Q: What does r²SCAN ΔSCF on r²SCAN+rVV10 geometries give for an F atom (bonded to W; F-W 1.83 Å) of intact adsorbed WF6 on AlN(0001), with three F for every four top Al atoms (coverage 1.00 per nm²) (remark: not checked against measurements; the slab has an unscreened polarization field; a bond of the surface opens)?
A: The initial-state component of the F 1s binding energy shift with respect to F bound to W in gaseous WF6 is 0.71 eV.